{"formula": "rubidium manganese gold arsenide (RbMn2AuAs2)", "sg": "I4/mmm, #139", "xc": "r2SCAN+rVV10, averaged at 300 K", "mean hole mass [mₑ]": 0.55}